Simulation summary

Within RPBE on r²SCAN+rVV10 geometries, a short-circuited W(110)/Hf0.5Zr0.5O2(001)/W(110) capacitor with a polar Pca2_1 film (8 cation planes thick, ordered alloy, bcc W strained to fit the film, abrupt single-domain model, polarization counted from cubic fluorite, with 1/2 N added for each outermost cation at its top interface, at the bottom electrode) (remark: the same calculation in r2SCAN+rVV10 missed its lab check; includes any change in the interface's bonding) is found to have a change in the electron barrier on polarization switching (pointing away from the electrode minus toward it) of -0.28 eV.

Within r²SCAN-D4//ωB97X-D3(BJ), the electron-impact fragmentation of IrCl2Br gas into the cation IrClBr⁺ and the atomic anion Cl⁻ (remark: not checked against measurements; a ground state's spin is unsure) is found to have a thermochemical threshold energy at 0 K of 8.75 eV.

OH_S in free-standing monolayer 1T-ZrS2 was studied in dielectric-dependent range-separated hybrid r²SCAN, where its most stable charge with Fermi level in mid gap equals 1 e, its highest stable charge equals 1 e and its lowest stable charge equals -1 e.

The reaction GeH4(g) + Cl* → H* + GeH3Cl(g) (exchange with a surface group; the two bonds swap partners) at a surface Si atom on Cl-terminated Si(001)-(2×1) under +3.0% biaxial strain (2.51 nm² cell) was studied in transition-state theory on ωB97M-V//r²SCAN+rVV10 with a CCSD(T) cluster correction (remark: not checked against measurements), where its log10 of the rate of crossing the barrier in s⁻¹ (from the gas at 1 Torr, per free site, 400 °C) equals -8.4, its log10 of the rate of crossing the barrier in s⁻¹ (from the gas at 1 Torr, per free site, 600 °C) equals -5.7, its log10 of the rate of crossing the barrier in s⁻¹ (from the gas at 1 Torr, per free site, 800 °C) equals -3.9 and its log10 of the rate of crossing the barrier in s⁻¹ (from the gas at 1 Torr, per free site, 1000 °C) equals -2.7.

NbCl5 adsorbate on the clean (110) surface of tungsten (coverage 0.88 per nm², intact) was studied in vdW-DF2 (remark: the same calculation in r2SCAN+rVV10 missed its lab check; at best metastable, as a reacted form is lower in r2SCAN+rVV10), where its adsorption energy (negative if bound) equals -2.89 eV.

Within optB88-vdW//rev-vdW-DF2, the reaction Mo((CH3)3CN)(N(CH3)2)* → Mo(N(CH3)2)* + (CH3)3CN* on Mo/N-terminated β-Mo2N(001) (remark: this method puts whole depositions too far uphill; the program warned about an electronic state) is found to have a reaction energy (each species adsorbed separately) of 0.94 eV.

An O atom (bonded to 2 In and 2 Zn at 1.91 to 2.28 Å) in amorphous In-Zn oxide (In:Zn = 1:1) (defect-free, quenched sample 2) was studied in r²SCAN with semicore states (remark: such values missed their lab check; a learned potential made the glass), where its quadrupole coupling C_Q of ¹⁷O equals -2.57 MHz.

The reaction Al (adatom) + Si (top layer) → Al (top layer) + Si (adatom) (incorporation of an adatom) on biaxially strained (+3.0%) clean Si(001)-(2×1) (2.51 nm² cell) was studied in r²SCAN+rVV10 (remark: a bare dimer is flat rather than buckled in some state; on this stretched face a flat dimer may be lower), where its mean length of the Al atom's bonds to the host (in the top layer) equals 2.45 Å.

Within r²SCAN, an In atom (bonded to 5 O; 2.77 Å from the defect) at interstitial H (charge -1; as a hydroxyl; nearest metals In at 2.6 Å, In at 2.8 Å, In at 2.9 Å, Ga at 3.0 Å and In at 3.1 Å) in amorphous multicomponent oxide with In, Ga and Zn cations in a mole ratio of 2:2:1 (remark: not checked against measurements; a learned potential made the glass; the structure isn't a minimum in HSE06; metals trap two of the electrons, and in HSE06 such forms are almost never as stable as charge +1; includes a lasting rearrangement of the glass; without the cell's charged background, about 0.2 eV higher per unit of positive charge; with the core hole its sign may differ) is found to have an initial-state In 1s binding-energy shift (relative to its element's mean in the defect-free film) of 0.02 eV and an initial-state In 1s binding-energy shift (relative to the same atom without the defect) of 0.43 eV.

A Cl atom (bonded to Hf; accepting an H bond from O; Cl-Hf 2.47 Å; one of 2 alike) of intact adsorbed HfCl4 on amorphous Al2O3 with 7.2 OH per nm² (coverage 0.90 per nm²) was studied in r²SCAN ΔSCF on r²SCAN+rVV10 geometries (remark: not checked against measurements; one small patch, and a learned potential made the glass; the surface is metastable, as it has a lower form; a bond of the surface opens), where its core-level Cl 2p3/2 binding-energy shift (relative to Cl bonded to Hf in gaseous HfCl4) equals -3.24 eV, its initial-state part of the Cl 2p3/2 shift (relative to Cl bonded to Hf in gaseous HfCl4) equals -2.30 eV and its final-state (screening) part of the Cl 2p3/2 shift (relative to Cl bonded to Hf in gaseous HfCl4) equals -0.94 eV.

the gas-phase dissociation IrCp(PMe3) → Ir(PMe3) + Cp was studied in ωB97M-V//ωB97X-D3(BJ) (remark: not checked against measurements), where its bond dissociation energy at 0 K equals 3.22 eV.

Within transition-state theory on optB88-vdW//r²SCAN+rVV10, the reaction N-H* + Ru(tmm)(CO)3 → N-Ru(CO)3(tmm·H)* (Ru(tmm)(CO)3 = tricarbonyl(trimethylenemethane)ruthenium) at a full inhibitor layer of benzoic acid (bound by PhCOOH + NH2* → C7H5O2* + NH3; 4.3 per nm²) on amorphous Si3N4, surface groups: 4.3 NH2/nm² + 4.3 NH/nm² (1.16 nm² cell, gas at 10 Pa) (remark: not checked against measurements; from a constrained structure, not a true saddle; its edge-sharing tetrahedra may be unusually reactive; one patch of a glass that a learned potential made; the final products' energy is unknown; the slab has a lower form; with estimated vibrations) is found to have a log10 of the net rate per site in s⁻¹, ignoring competing reactions (150 °C) of -52.6, a log10 of the net rate per site in s⁻¹, ignoring competing reactions (250 °C) of -42.7 and a log10 of the net rate per site in s⁻¹, ignoring competing reactions (350 °C) of -35.9.